Simulation summary

r2SCAN molecular dynamics run on Cl-terminated Si(111) (initially one Cl per surface Si) with 5.2 Cl atoms per nm² replaced by F, recoil ejection of F from the surface, outward normal impulse on the fluorine atom, bound to 1 surface silicon atom and recessed 0.45 Å from the highest atom, recoil energy 6.719 eV, one trajectory in a 1.15 nm² cell at 0 K finished: height of the F atom above its initial position at 6.86 fs = 0.53 angstrom, height of the F atom above its initial position at 15.32 fs = 1.06 angstrom, height of the F atom above its initial position at 24.36 fs = 1.50 angstrom, height of the F atom above its initial position at 38.51 fs = 2.03 angstrom, height of the F atom above its initial position at 56.6 fs = 2.56 angstrom